Simulation summary

Calculations on a single Ru adatom at an A step (with a square microfacet), with In in every third site of its edge, of Ru(0001) with r2SCAN+rVV10 (remark: this method missed its lab check on barriers; the adatom is metastable, as it's lower once it enters or rearranges the surface; the program warned about an electronic state; the slab's magnetism may be an artefact; the added element's arrangement is assumed) yield an exchange barrier for interlayer transport down the step, measured from the upper-edge site of 0.437 eV and an additional step-edge barrier for exchange descent, taken as descent saddle energy minus terrace saddle energy of 0.099 eV.